First-principles data

[r²SCAN] rhombohedral AgPt8Y3 [R3m]: mean Bader charge (Y) = 1.83 e, mean Bader charge (Pt) = -0.69 e, mean Bader charge (Ag) = 0.02 e
[HSE] monoclinic Fe2ZnRbBr8 [C2/m]: sizes of the largest moments within atomic spheres (Fe) = 3.95 μB, sizes of the largest moments within atomic spheres (Br) = 0.16 μB
[r²SCAN] monoclinic CrInO4F [C2/m]: electron mass (along b) = 1.9 m_e, electron mass (normal to the bc plane) = 5.3 m_e, electron mass (along c) = 10 m_e
[r2SCAN+rVV10] orthorhombic C14H15NO2 [Aea2]: volume = 8.8 Å³/atom